Simulation summary

TaS3 (space group P21/m) was studied in r2SCAN+rVV10, where its mean vibrational frequency equals 245 cm⁻¹, its Debye temperature from the mean lattice vibrational frequency equals 470 K, its maximum phonon gap equals 0 cm⁻¹, its zero-point energy correction equals 45.6 meV/atom and its specific heat capacity at constant volume c_V (T = 298 K) equals 0.316 kJ/(kg K). Within r2SCAN, CuYSrS3 (space group P21/m) is found to have a first moment of the normalized strontium partial phonon density of states of 112 cm⁻¹, a first moment of the normalized yttrium partial phonon density of states of 152 cm⁻¹, a first moment of the normalized copper partial phonon density of states of 113 cm⁻¹ and a first moment of the normalized sulfur partial phonon density of states of 230 cm⁻¹.